Computed values

Bi₂O₂Te (#139), +1% axial strain along [110] at fixed cross-section | PBEsol | average DOS within approximately ±0.2 eV of the Fermi level: 0.059 states/eV per atom | total energy per atom referenced to zero strain: 0.856 meV per atom | tension-positive uniaxial stress: 1.624 GPa
rock-salt CdSe, uniaxial [001] strain of -1.5% | MACE-MPA-0 (machine-learned potential) | total energy per atom referenced to zero strain: 1.359 meV per atom | tension-positive uniaxial stress: -1.272 GPa
GaBAl₃O₈ (#8) | LDA (remark: doubtful: it includes the strain energy of another functional's geometry) | formation energy: -2.9 eV atom⁻¹
AgAuSiSSe2 (P21) | HSE06 (remark: doubtful: the cells may differ in a second way, such as a distortion that only some of them made, so their differences needn't come from the stated change) | calculated lowest direct bandgap: 3.015 eV | median energy of optical transitions: 6.331 eV